Simulation summary

At the HSE06 on r2SCAN geometries level, a Ga atom (bonded to 4 O; 3.05 Å from the defect) at an O vacancy holding one H (charge +1; as H on metal; the missing O was bonded to 2 Ga and 1 Zn; nearest metals Zn at 2.0 Å, Ga at 2.5 Å, Ga at 3.3 Å, In at 3.6 Å and In at 3.7 Å) in amorphous InGaZnO4 of low density (4.75 g/cm³) (remark: such values missed their lab check; a learned potential made the glass; includes a lasting rearrangement of the glass) shows a ⁷¹Ga C_Q of -10.0 MHz.